Calculated properties

HSE06 gives Ag2Cr3Hf4O24Si3 (space group C2) a theoretical least direct gap of 2.27 eV.
HSE06 gives BP3Sr3 (space group P63/m) a theoretical least direct gap of 1.99 eV, a density of 3.20 g/cm³ and an energy above competing phases of 158 meV/atom.
HSE06 predicts that Al2GeTe (space group I-42d) has a theoretical least direct gap of 1.62 eV.
HSE06 gives As2S3 (space group Pnma) a theoretical least direct gap of 1.92 eV. Experimentally, As2S3 (phase not stated) has a smallest direct gap of 2.9 eV (single crystal, 10 K, strong direct-transition edge, optical absorption).
HSE06 predicts that TlDySe2 (space group R-3m) (remark: 4f levels left out) has a theoretical least direct gap of 2.52 eV and a theoretical band gap with spin-orbit coupling of 1.62 eV.
HSE06 predicts that YScO2S (space group P3m1) has a theoretical least direct gap of 4.15 eV and a theoretical band gap with spin-orbit coupling of 3.64 eV.
HSE06 gives NiS5Zn4 (space group C2) a theoretical least direct gap of 2.43 eV.
r2SCAN+rVV10 predicts that C3Lu4 (space group I-43d) has a theoretical least direct gap of 0.73 eV.